[optB88-vdW//rev-vdW-DF2] reaction Cu(P(CH3)3)(acac)* → Cu(acac)* + P(CH3)3* on Al-terminated θ-CuAl2(001) precovered with 2.7 CH3CH(CH2)CH3 per nm², 1.83 nm² cell, acac: acetylacetonate (remark: the same calculation in rev-vdW-DF2 missed its lab check on clean surfaces' barriers; the saddle has no imaginary mode on a rigid slab; the surface itself rearranges; the search may have missed a lower arrangement of the layer; further bonds break past the saddle): transition-state energy referenced to the vapour-phase reactant = -3.26 eV
[HSE06] Ga-site vacancy close to the interface of SiO2 on the polar GaN faces, d = 3.9 Å from interface 2 into GaN, (000-1) N-face of GaN abutting SiO2, NN: 4 N (remark: one site in one model; this method missed its lab check): isotropic hyperfine coupling constant A_iso of the 14N nucleus with the most spin density, charge state -1 = 17.7 MHz